Compound & Symmetry & Functional & Result \\
\hline
K$_{2}$MgSc$_{2}$S$_{5}$ & R3m & r2SCAN+rVV10 & E$_{compound}$ − E$_{competing}$ phases 27 meV per atom \\
RbNb$_{3}$O$_{2}$N$_{4}$ & C2/c & r2SCAN+rVV10 & E$_{compound}$ − E$_{competing}$ phases 28 meV per atom \\
AgBiS$_{2}$ & P$\bar{3}$m1 & r2SCAN+D4 & E$_{compound}$ − E$_{competing}$ phases 41 meV per atom \\
K$_{2}$(NH$_{3}$)H$_{2}$ & P$\bar{1}$ & DFT (PBE) & E$_{compound}$ − E$_{competing}$ phases 13 meV per atom \\
SrAu2GeSe4 & I222 & r2SCAN+rVV10 & E$_{compound}$ − E$_{competing}$ phases 33 meV per atom \\
CaCuSc(CN$_{2}$)$_{3}$ & P6$_{3}$ & r2SCANh & E$_{compound}$ − E$_{competing}$ phases 88 meV per atom \\
AsI$_{3}$ & P$\bar{1}$ & r2SCAN+D4 & E$_{compound}$ − E$_{competing}$ phases 5 meV per atom \\
LuCoZnGa$_{4}$ & P4/mmm & r2SCAN meta-GGA & E$_{compound}$ − E$_{competing}$ phases 2 meV per atom; DOS(E$_{F}$) 0.33 per eV per atom \\
CaMn$_{4}$O$_{8}$ & C2/m & r2SCAN+U & E$_{compound}$ − E$_{competing}$ phases 39 meV per atom \\
Bi$_{2}$Fe$_{2}$Mo$_{2}$O$_{13}$ & P312 & r2SCAN meta-GGA & E$_{compound}$ − E$_{competing}$ phases 67 meV per atom \\
CeBC$_{3}$ & Pbam & DFT (PBE) & E$_{compound}$ − E$_{competing}$ phases 18 meV per atom; E$_{coh}$ per atom 7.10 eV/atom; DOS(E$_{F}$) 0.90 per eV per atom \\
BaSr3SbI5 & P2/m & r2SCAN+rVV10 & E$_{compound}$ − E$_{competing}$ phases 43 meV per atom \\
LiOH·H$_{2}$O & Pm & r2SCAN+D4 & E$_{compound}$ − E$_{competing}$ phases 20 meV per atom \\
PtSnS & Pmn2$_{1}$ & DFT (PBE) & E$_{compound}$ − E$_{competing}$ phases 17 meV per atom; DOS(E$_{F}$) 0.024 per eV per atom \\
TlAcSe2 & R-3m & r2SCANh & E$_{compound}$ − E$_{competing}$ phases 2 meV per atom \\
TlIn3Te6 & Cm & r2SCAN meta-GGA & E$_{compound}$ − E$_{competing}$ phases 75 meV per atom \\